First-principles data

Calculations on Ru3ZnAl4 [P4/mmm] with r2SCAN yield a principal EFG component V$_{zz}$ at the Zn site of 0.23 ×10²¹ V/m², an electric field gradient asymmetry η at the zinc nucleus of 0.00, an abs(C$_{Q}$) for Zn of 0.671 MHz, a highest NQR transition frequency for Zn of 0.201 MHz, a principal EFG component V$_{zz}$ at the Al site of -1.16 ×10²¹ V/m² and an electric field gradient asymmetry η at the aluminum nucleus of 0.44. Calculations on the scandium tin bismuth telluride Sc$_{4}$SnBiTe$_{2}$ [P2/m, No. 10] with r²SCAN+rVV10 yield a B$_{0}$ of 66 GPa.